First-principles data

| formula | space group | case | method | result |
|---|---|---|---|---|
| trigonal TaSn₄S₆Se₄ | P3m1, No. 156 | Bi(Sn) (site 2 of 4), 1 out of 12 | rev-vdW-DF2 | electronic density of states near the Fermi level (within about 0.4 eV) 0.242 states/eV per atom |
| W2Si | Fddd | Al substituting for Si, 1 in 12 | DFT-r2SCAN | electronic density of states near the Fermi level (within about 0.4 eV) 0.462 states/eV per atom |
| cubic La₆In₂CO | Fm3̄m, No. 225 | - | LDA+U | electronic density of states near the Fermi level (within about 0.4 eV) 0.620 states/eV per atom |
| hexagonal Zr₃Nb₂MoN₆ | P6̄m2, No. 187 | - | DFT-PBEsol | electronic density of states near the Fermi level (within about 0.4 eV) 0.439 states/eV per atom; G_VRH 158.7 GPa; aggregate Young's modulus Y (VRH) 404.9 GPa; C11 526.1 GPa; C12 188.3 GPa; C13 178.0 GPa |
| cubic AgAl₇ | Fm3̄m, No. 225 | Li(Ag), 1 out of 4 | DFT-HSE06 | electronic density of states near the Fermi level (within about 0.4 eV) 0.313 states/eV per atom |
| tetragonal RuCo₂CuAl₄ | P4/mmm, No. 123 | neutral V(Co) (site 1 of 2), 32-site supercell | DFT-HSE06 | electronic density of states near the Fermi level (within about 0.4 eV) 0.160 states/eV per atom |
| Ni3Sn-type Ti₃In | - | Zr(In), 25% Zr doping | BEEF-vdW | electronic density of states near the Fermi level (within about 0.4 eV) 1.312 states/eV per atom |
| cubic Ba₂TaRuO₆ | Fm3̄m, No. 225 | - | AM05 | electronic density of states near the Fermi level (within about 0.4 eV) 0.387 states/eV per atom; spin polarization around the Fermi energy -38.50 %; largest atomic spin magnetic moment 0.755 μ_B |
| tetragonal Rh₅PtNi₂ | I4/mmm, No. 139 | neutral V(Ni), 32-site supercell | DFT-PBEsol | electronic density of states near the Fermi level (within about 0.4 eV) 1.490 states/eV per atom; spin polarization around the Fermi energy -12.62 %; total magnetic moment per cell 13.57 μ_B; largest atomic spin magnetic moment 0.852 μ_B |
| trigonal Au₃Ag₇Al | P3, No. 143 | - | AM05 | electronic density of states near the Fermi level (within about 0.4 eV) 0.281 states/eV per atom |
| HfZrTi2N4 | P4/mmm | - | DFT (LDA) | electronic density of states near the Fermi level (within about 0.4 eV) 0.434 states/eV per atom |
| trigonal Sc₃NiGa₂Al₃ | P31m, No. 157 | Cu(Ga), 1 out of 6 | AM05 | electronic density of states near the Fermi level (within about 0.4 eV) 0.405 states/eV per atom |